Computed values

Crystal	Space group	Functional	Bulk modulus K [GPa]	experiment
orthorhombic SrFe$_2$TeO$_6$	Cmc2$_1$	r2SCAN	93	-
hexagonal Ni$_3$Sn	-	r2SCAN	187	-
Ge2Sb	R-3m	r2SCAN	26	-
tetragonal SrLaFeTiSiN$_3$	P4/nmm	r2SCAN	132	-
ferrosilite (FeSiO$_3$)	Pbca	r2SCAN+U+rVV10	110	bulk modulus = 101 GPa (ferrosilite (orthopyroxene))
cubic Sr$_2$AuTl	Fm$\bar{3}$m	r2SCAN	37	-
Ti5Fe3C	P4/mmm	PBEsol	204	-
orthorhombic Sr$_2$Pb	Pnma	r2SCAN	25	-
hexagonal Co$_2$VSi	P6$_3$/mmc	r2SCAN	215	-
Rh3Te8	P2/m	r2SCAN	63	-
tetragonal Cs$_2$BaI$_4$	I$\bar{4}$2d	r2SCAN	14	-
trigonal CdSb$_4$S$_4$	P$\bar{3}$m1	r2SCAN+D4	31	-
Fe6ScGa2Ir3O18	P-31m	r2SCAN	205	-
HfTiMn3Al	R3m	r2SCAN	79	-
hexagonal VRuAs	P$\bar{6}$2m	r2SCAN	189	-
trigonal Gd$_3$Ga$_5$O$_{12}$	P$\bar{3}$m1	r2SCAN	181	Gd3Ga5O12 (garnet, Ia-3d): bulk modulus = 171.9 GPa (single crystal, 298 K, Hill average of single-crystal constants, adiabatic, ultrasonic pulse)
Fe2GaGe	P4/mmm	r2SCAN	111	-
orthorhombic CoPd$_5$Ge$_2$Si	Amm2	r2SCAN	166	-
hexagonal TiNb$_4$Se$_8$	P6$_3$/mmc	r2SCAN+rVV10	76	-
monoclinic NaTiVN$_3$	Pc	r2SCAN	137	-
V2Fe4BeSi	P4/mmm	r2SCAN	266	-
Cr4GaGeC2	P63/mmc	r2SCAN	144	-
tetragonal Fe$_6$AlGe	P4/mmm	r2SCAN	159	-
InGa3N4	P63mc	r2SCAN	180	-
TiMoMn2	Fm-3m	r2SCAN	245	-
cubic FeAl$_2$	Fd$\bar{3}$m	r2SCAN	115	-
trigonal LaIr$_2$O$_6$	P$\bar{3}$1m	r2SCAN	151	-
tetragonal Pd$_7$RhSe$_4$S$_4$	P$\bar{4}$	r2SCAN	114	-
monoclinic CuCd$_3$Os$_4$O$_{14}$	C2	r2SCAN+U	187	-
NbFeSn	F-43m	r2SCAN	131	-
monoclinic K$_2$Ba$_{10}$Ca$_2$Ni$_7$O$_{27}$	C2	r2SCAN	99	-
rhombohedral V$_{12}$Cu$_3$Ga$_4$AlN$_4$	R3	r2SCAN	222	-